Calculations on chromium heminitride (Cr₂N) [P3̄1m, trigonal] with DFT-PBE yield an E_f of -0.39 eV atom⁻¹. As measured, it has a formation enthalpy of -0.445 eV/atom (298.15 K, combustion calorimetry).
With DFT-HSE06, we obtain for bismuthinite (bismuth trisulfide) an E_f of -0.36 eV atom⁻¹. As measured, Bi2S3 (Pnma) has a formation enthalpy of -149 kJ/mol (D5_8 type, 298 K).